crystal, space group, system, method, mean nearest-neighbor separation [angstrom], distance from selenium to the closest atom in its first coordination shell [angstrom], longest Se–X distance (X = first-shell neighbor) [angstrom]
K₃SeO₄F, "I4/mcm, no. 140", strained +1.5% in shear between [100] and [001], r2SCAN, 2.120, 1.654, 1.655